With DFT (PBEsol), we obtain for GaAl<sub>5</sub>N<sub>6</sub> (No. 157) an effective mass of electrons of 0.29 m0. Calculations on carbon ditelluride (No. 72) with rVV10 yield a lowest zone-centre optic mode frequency (negative when imaginary) of 40.91 cm⁻¹.